- 5-layer stack of BN in Ab Bc Ab Bc Cb stacking, sites lettered from the bottom, anions in capitals: r2SCAN+rVV10 (remark: not checked against measurements) mean on-site electrostatic potential of layer 5 with respect to that of layer 4 (layers labeled from the bottom) -22.5 mV, electron transfer into layer 5 from the underlying layer 4 0.17 ×10¹² cm⁻²